transition-state theory on HSE06-D3(BJ)//r²SCAN+rVV10 gives MoCl5 adsorbed on a full inhibitor layer of ethanol (bound by EtOH + OH* → C2H5O* + H2O; 3.4 per nm²) on amorphous MoO3, OH coverage 4.1 nm⁻² (native MoOx model) (1.46 nm² supercell) (remark: not checked against measurements; one patch of a glass that a learned potential made; with estimated vibrations) an Arrhenius parameter Ea of molecular desorption at 400 °C of 1.16 eV, a common logarithm of k_des in s⁻¹ for the molecularly adsorbed species leaving intact at 250 °C of 6.2, a common logarithm of k_des in s⁻¹ for the molecularly adsorbed species leaving intact at 400 °C of 8.7 and a common logarithm of k_des in s⁻¹ for the molecularly adsorbed species leaving intact at 550 °C of 10.3.